DFT results

1. Sc4Nb3Se (Cmmm): HSE06 formation enthalpy 0.21 eV atom⁻¹